compound & symmetry & system & method & remark & substitution energy [eV] \\
\hline
Y₂Pd₅Si₂ (yttrium palladium silicide) & P4/mmm & silicon-site tin, 1/8 substitution & r2SCAN & - & 1.21 \\
PtAu₂Sn₃ intermetallic & R3̄c & tin-site indium, 1/12 substitution & r2SCAN & - & -0.29 \\
L12 Pt₃Ti & - & titanium-site zirconium, 1/8 substitution & r2SCAN+SOC & doubtful: it includes the strain energy of another functional's geometry & -0.59 \\
Ta₂NbIn₂Se₆ (tantalum niobium indium selenide) & C2 & tantalum-site hafnium, 1/6 substitution & HSE06 & doubtful: the cells may differ in a second way, such as a distortion that only some of them made, so their differences needn't come from the stated change & -0.90 \\
AuBa₂O₂Cl & R3̄m & chlorine-site iodine, 1/7 substitution & r2SCAN & - & 1.22 \\
Cs2InBiI6 & R-3 & Sb substituting for Bi, 1 in 4 & HSE06 & doubtful: it includes the strain energy of another functional's geometry & 0.54 \\
Sr₂Ag₃Zn intermetallic & Fmmm & zinc-site magnesium, 1/6 substitution & r2SCAN+SOC & doubtful: it includes the strain energy of another functional's geometry & 0.37 \\
Ag₂HPO₄ & P3₁12 & silver-site nickel (5-fold site), 1/6 substitution & PBEsol & - & 0.87 \\